Calculated properties

hexagonal NbB2 (niobium diboride) (P6/mmm), vacancy-mediated Ta diffusion, substituting for Nb, as a complex with a vacant Nb site
functional: r²SCAN
Bader charge on Ta in the most stable configuration: 1.59 e
magnetic moment of Ta in the lowest-energy state: 0 μ_B
relaxation volume in the lowest-energy state: -5.0 Å^3
shortest Ta–B interatomic distance in the most stable configuration: 2.41 angstrom
shortest Ta–Nb interatomic distance in the most stable configuration: 3.08 angstrom

baddeleyite-type hafnium oxide, Ta-Zr pair (Ta_Hf–Zr_Hf), charge -1, spin 1, about C1 symmetry, nucleus: O with 3 Hf at 2.12 to 2.24 Å and 1 Ta at 2.20 Å, 2.2 Å from the atom with the most spin
functional: r2SCAN on HSE06 geometries
CQ(¹⁷O): -1.08 MHz
spin density integrated over the atom's Voronoi cell: 0.069 electrons

isolated Ti adatom at the A-type step (square microfacet) of Cu(111)
functional: transition-state theory on PBEsol with r2SCAN+rVV10's prefactor
remark: the same calculation in r2SCAN+rVV10 missed its lab check on barriers; the adatom is metastable, as it's lower once it enters or rearranges the surface
rate constant k(25 °C) per path for hops along the step's lower edge: 1.4e+08 s⁻¹
rate constant k(100 °C) per path for hops along the step's lower edge: 8.9e+08 s⁻¹
rate constant k(250 °C) per path for hops along the step's lower edge: 7.4e+09 s⁻¹
rate constant k(400 °C) per path for hops along the step's lower edge: 2.4e+10 s⁻¹

monoclinic ZrO2 (P21/c), Sr on Zr's site next to a vacancy of O, charge -1, spin 1/2, on the O site with 3 Zr at a mean 2.09 Å, about C1 symmetry, nucleus: Zr with 7 O at 2.04 to 2.29 Å, 3.53 Å from the atom with the most spin
functional: r2SCAN on HSE06 geometries
remark: hardly checked against measurements for such a metal; much of the isotropic part may be the PAW potential's error; the isotropic part is numerically unsure by about 3 MHz; the orbital term is left out, and may be large; the isotropic part lacks core polarization; in a test radical the isotropic part was over 25% off the all-electron value
isotropic hyperfine parameter a for zirconium-91: -8.48 MHz

OH-terminated α-cristobalite SiO2(101) with 4.9 single Si-OH groups per nm², band of the skeletal bend at N bonded to two C and Hf (mixed with the rock of CH3 bonded to C; the highest in wavenumber of 3 such; one mode per cell) at the reacting site after the step O-H* + Hf(NEt2)4 → O-Hf(NEt2)3* + HNEt2, 1.6 nm² surface cell
functional: r2SCAN+rVV10
remark: such values missed their lab check in r2SCAN+rVV10; the product may have lower forms
harmonic frequency: 569 1/cm
harmonic band position after H → D exchange: 480 1/cm

cobalt replacing ruthenium at a Σ9 (221)/[1-10] symmetrical tilt grain boundary in RuAl with the CsCl structure, 3.75 solute atoms/nm²
functional: LDA
remark: the functionals differ on the solute's moment
Co dopant magnetic moment: 0.72 μ_B

reaction Rh(C2H4)2(acac)* → Rh(C2H4)2* + acac* on Rh(211) precovered with 7.9 NH per nm², 1.78 nm² cell, acac: acetylacetonate
functional: harmonic transition-state theory on rev-vdW-DF2
remark: this method missed its lab check on clean surfaces' barriers; may be too fast, as any rise to the separated fragments isn't counted
lg(k_fwd/s⁻¹) at 200 °C: -6.8
lg(k_fwd/s⁻¹) at 300 °C: -3.3
lg(k_fwd/s⁻¹) at 400 °C: -0.9
log10 of the unblocked reaction probability per gas-surface encounter at 300 °C (no blocking by the layer): -11.2

amorphous In-Ga oxide (In:Ga = 2:1), Ga atom (bonded to 4 O; 3.53 Å from the defect) at an O vacancy (charge 0; the missing O was bonded to 1 In and 2 Ga; nearest metals Ga at 1.5 Å, In at 2.1 Å, Ga at 2.1 Å, In at 3.0 Å and In at 3.5 Å)
functional: r²SCAN
remark: such values missed their lab check; a learned potential made the glass; the sign means little, as η is near 1
C_Q (e²qQ/h) of ⁷¹Ga: 12.1 MHz
asymmetry parameter η of the electric field gradient tensor: 0.92

molecular O2 trapped interstitially in an amorphous In/Ga/Zn oxide, In:Ga:Zn = 4:1:1, mean over sites beside voids
functional: HSE06
remark: a learned potential made the glass; not checked against measurements; it may sooner change its charge at most sites; a lower hop is often missed; one hop doesn't show how mobile it is; the sites that gave a value needn't be typical
minimum activation energy for a single O2 diffusion jump in the 0 charge state: 1.72 eV

OH-terminated anatase TiO2(001) (4.7 terminal OH nm⁻²), C atom (in C11H18OTi; bonded to 3 H and O) of the adsorbed product of the step O-H* + O-Ti(C5Me5)(OMe)2* → (O)2Ti(C5Me5)(OMe)* + MeOH (earlier: Ti(C5Me5)(OMe)3 binds at O-H and loses OMe as MeOH), 0.78 nm⁻² coverage
functional: r2SCAN ΔSCF on r2SCAN+rVV10 geometries
remark: its lab check passed, but had no case like this; the real surface's full reconstruction is left out; the product may have lower forms
C 1s BE (vs. E_vac of the adsorbate-free surface, one-point calibration to experiment): 291.81 eV

organosilicate glass (SiCOH) with one methyl group to three Si (modelled as Si30C10O55H30), reaction Si-O + H2S → Si-SH + H-O of one molecule with one Si-O bond, at one 1.62 Å bond picked as typical, with the attacked Si bonded to 4 O, and the leaving O to 2 Si at an angle of 136° to the bond
functional: transition-state theory on r2SCAN+rVV10
remark: not checked against measurements; the glass is a bond-switching model; may be several orders of magnitude too high; the highest of 2 saddles; rough, as the saddle's unstable mode wasn't resolved; no tunnelling or back reaction
log10 of the rate constant in s⁻¹ from the pre-reaction complex at 25 °C: -28.3
log10 per-bond rate (s⁻¹, equilibrated with 1 bar of gas, 25 °C): -29.1

Sb2Te3, recoiling Sb atom, tetradymite structure, bonded to 6 Te, 140-atom cell at 0 K, at r2SCAN+rVV10's lattice, kicked along [-0.49 -0.51 1 -0.26], 24° from pointing at a bonded neighbour, on a line that passes 1.3 Å from the Te atom 2.9 Å ahead, one trajectory after a recoil of 13.1 eV
functional: r2SCAN molecular dynamics
PKA kinetic energy at t = 78.09 fs: 0.87 eV
PKA kinetic energy at t = 113.96 fs: 0.22 eV
PKA kinetic energy at t = 172.74 fs: 0.17 eV
PKA kinetic energy at t = 261.74 fs: 0.04 eV
PKA kinetic energy at t = 389.24 fs: 0.28 eV
PKA kinetic energy at t = 576.74 fs: 0.41 eV

the reaction Ru(cymene)(chd)* → Ru(cymene)* + chd* on Ru(10-15) precovered with 5.9 O per nm², 1.69 nm² cell, chd: 1,3-cyclohexadiene, cymene: p-cymene
functional: harmonic transition-state theory on optB88-vdW//rev-vdW-DF2
remark: the same calculation in rev-vdW-DF2 missed its lab check on clean surfaces' barriers; the barrier may be far too high, as the path may not begin at the reactant's lowest pose; the layer rearranges into a higher form than its reference, and a lower one may exist; the search may have missed a lower arrangement of the layer; may be too fast, as any rise to the separated fragments isn't counted
log10 of the unblocked reaction probability per gas-surface encounter at 300 °C (no blocking by the layer): 0.0

In vacancy near the interface of Al2O3 on In-terminated InP(001), InP side of interface 1 (upper cation-terminated (001) face, against Al2O3), 0.2 Å deep, coordinated by 3 O + 2 P
functional: HSE06
remark: one site in one model; a metastable level; the defect moves or rebonds away from this site; includes a wider rearrangement of the stack; this method missed its lab check
(+2/+1) charge transition level above the VBM of InP: 0.02 eV
(+2/+1) charge transition level below the CBM of InP: 1.30 eV
(+2/+1) charge transition level above the VBM of amorphous Al2O3: 1.73 eV
E_CBM(a-Al2O3) − ε(+2/+1): 3.70 eV

an O vacancy with added H near the interface of monoclinic HfO2(001) on amorphous SiO2, 0.5 Å into the monoclinic HfO2 from interface 2
functional: HISS
remark: one site in one model; not checked against measurements
energy gain on capture of a free H atom (positive if bound) without change of the charge state 0: 2.29 eV
energy gain on capture of a free H atom (positive if bound) without change of the charge state -1: 3.51 eV
binding energy (positive if bound) relative to a free H atom (Fermi level at the CBM of monoclinic HfO2): 3.49 eV

Pd (Fm-3m), In on Pd's site at the 1/2⟨110⟩ edge dislocation, Burgers vector 1/2⟨110⟩, line along ⟨112⟩, glide plane (111), one defect per 9.5 Å of line
functional: PBEsol
remark: the same calculation in r2SCAN missed its lab check in other metals
Eb to the dislocation, positive if attractive: 0.19 eV